HSE06 hybrid DFT run on Hf5In3 (No. 123) (remark: doubtful: it includes the strain energy of another functional's geometry) finished: ΔHf = -0.22 eV atom⁻¹
r2SCAN meta-GGA run on IrPdCuGa (No. 216) finished: ΔHf = -0.33 eV atom⁻¹
r2SCAN+SOC run on Pd6Pt2Zn3Cd (I4mm) finished: ΔHf = -0.38 eV atom⁻¹
HSE06 hybrid DFT run on Zr3Ag5 (No. 123) (remark: doubtful: it includes the strain energy of another functional's geometry) finished: ΔHf = -0.01 eV atom⁻¹
HSE06 hybrid DFT run on Mg6SSe5 (C2/m) finished: ΔHf = -1.43 eV atom⁻¹
r2SCAN meta-GGA run on YPdNiIn (F-43m) finished: ΔHf = -0.60 eV atom⁻¹
r2SCAN-L run on Lu5Sc3C6 (No. 1) (remark: doubtful: it includes the strain energy of another functional's geometry) finished: ΔHf = -0.55 eV atom⁻¹
SOGGA11 run on Ba6Se5 (No. 12) finished: ΔHf = -1.78 eV atom⁻¹